First-principles data

[r2SCAN molecular dynamics] Si₀.₅Ge₀.₅(100)(2×1) with one H at each end of every dimer, after taking up 3.3 × 10¹⁴ HCl/cm², recoil ejection of GeHSiCl3 from the surface, GeHSiCl₃ launched outward along the surface normal as a whole with 9.963 eV, one trajectory, 1 Ge-Ge and 1 Ge-Si bonds to the substrate, Ge 3.46 Å under the highest atom, 1.22 nm² surface cell, 0 K: rise of the GeHSiCl3 (at 178.99 fs) = 3.53 Å